* clean (111) surface of aluminum, surface Al atom (bonded to 7 Al, and to F of the adsorbate; 0.3 Å above the adsorbate-free surface's top heavy atom) beside intact adsorbed WF6, adsorption density 0.91 nm⁻²: RPBE ΔSCF on r²SCAN+rVV10 geometries (remark: its lab check passed, but had no case like this; partly dissociated, with a bond stretched by over 18%; at best metastable, as a reacted form is lower) E<sub>B</sub>(Al 2p3/2) (E<sub>F</sub> = 0, calibrated to one experimental line) 73.24 eV, Al 2p3/2 relative binding energy (substrate line set to zero) 0.60 eV
* bare a-Al<sub>2</sub>O<sub>3</sub>, surface Al atom (bonded to 4 O; 2.4 Å below the adsorbate-free surface's top heavy atom) beside intact adsorbed BCl3, adsorption density 0.90 nm⁻²: HSE06 ΔSCF on r²SCAN+rVV10 geometries (remark: its lab check passed, but had no case like this; one small patch, and a learned potential made the glass; its calibration, in a metal, may not carry over; at best metastable, as a reacted form is lower; a bond of the surface opens) E<sub>B</sub>(Al 2p3/2) (adsorbate-free surface E<sub>vac</sub> = 0, calibrated to one experimental line) 80.19 eV